Simulation summary

Al(CH3)2Cl* → Al(CH3)2* + Cl* on Al-precovered Al/Ni-terminated NiAl(110) (12.8 Al/nm²), A = 0.94 nm²; RPBE//rev-vdW-DF2 (remark: this method puts whole depositions too far uphill; an adsorbed state may be short-lived; the surface itself rearranges); reaction energy with each species adsorbed separately: 0.09 eV
CHCHCCHO* dissociation to CHCHCCO* + H* at the (100) surface of rhodium; optB88-vdW//rev-vdW-DF2 (remark: not checked against measurements); reaction energy with each species adsorbed separately: 0.23 eV
elementary step Mo(OH)Cl4* + H* → MoCl4* + H2O* on β-Mo2N(001) with mixed Mo/N termination; r2SCAN+rVV10//rev-vdW-DF2 (remark: this method puts whole depositions too far uphill; may include the slab's own magnetism); reaction energy with each species adsorbed separately: 0.30 eV
CH3C(O)2CHC(CH3)O* fragmentation step giving CH3C(CH)O* + CH3C(O)O* on an Pt(111) slab; optB88-vdW//rev-vdW-DF2 (remark: not checked against measurements); reaction energy with each species adsorbed separately: -1.45 eV
amorphous Si3N4 with 4.3 F and 4.3 NH per nm², etch step (*N)2(*NH)SiF + HF(g) + H2O(g) → (*N)(*NH)SiF2 + *NH + H2O(g) (HF breaking the Si-N back bond (to *N), with H2O as the proton's relay), at the Si that starts bonded to F at 1.59, N at 1.69, N at 1.80 and N at 1.84 Å, whose 1.80 Å bond breaks, 1.16 nm² cell; HSE06-D3(BJ)//r2SCAN+rVV10 (remark: not checked against measurements; its edge-sharing tetrahedra may be unusually reactive; one patch of a glass that a learned potential made; one site of one small amorphous model; the surface is metastable, as it has a lower form); reaction energy from separated reactants to adsorbed products: -0.77 eV
elementary step *CH3C(CH3)NCH → *CH3C(CH2)NCH + *H on the Ni/Si-terminated (010) facet of NiSi in the cell setting with b < a < c; RPBE//rev-vdW-DF2 (remark: not checked against measurements); reaction energy with each species adsorbed separately: -0.21 eV
surface step ZrCl_ads → Zr_ads + Cl_ads on D0_23-ZrAl3(110) (Al-terminated); rev-vdW-DF2 (remark: this method puts whole depositions too far uphill); reaction energy with each species adsorbed separately: 0.76 eV
Si0.5Ge0.5(100)-(2×1):H (one H per dimer atom), etch step (*Ge)GeH3 + *Ge-H → *Ge + *Ge + GeH4(g) (GeH4 leaving, with a neighbour's H; once the site has reacted with 2 H2), in-plane cell area of 1.22 nm²; r2SCAN+rVV10 (remark: not checked against measurements; may include the relief of strain in an etched pit; one random arrangement of the alloy); energy of reaction to the adsorbed products, before desorption: 1.15 eV
amorphous InGaZnO4, reaction In-O + NH3 → In-NH2 + H-O of one molecule with one In-O bond, at one 2.12 Å bond picked for a low transition state, with the attacked In bonded to 6 O, and the leaving O to 1 Zn and 2 In at angles of 116° and 138° to the bond; rev-vdW-DF2 on r2SCAN+rVV10 geometries (remark: the same calculation in r2SCAN+rVV10 missed its lab check on reaction energies; a learned potential made the glass; other bonds change too; the search is unsure in glasses with a metal); energy of reaction from the separated gas molecule and glass, negative when energetically favored: 0.73 eV
the reaction BHOC(CF3)(CHC(CF3)(O))* → hfac* + BH* on Ir(100), hfac: hexafluoroacetylacetonate; optB88-vdW//rev-vdW-DF2 (remark: not checked against measurements); reaction energy with each species adsorbed separately: -0.29 eV
the reaction SiCl* → Cl* + Si* on Co/Si-terminated CoSi2(110); r2SCAN+rVV10//rev-vdW-DF2 (remark: not checked against measurements); reaction energy with each species adsorbed separately: 0.47 eV
otherwise adsorbate-free Ge(001)-(2×1), reaction Si2H5* → SiH2* + SiH3* (decomposition of an adsorbed fragment; the group's SiH3 moves to a surface Ge atom that is bonded to its site, and its Si atom bonds to a surface Ge atom that is bonded to its site) at neighbouring atoms of two dimers in one row (Ge-Si2H5 and Ge-H), surface supercell of 2.56 nm²; r2SCAN+rVV10 (remark: not checked against measurements); reaction energy for forming the product at the most favourable site found: -0.33 eV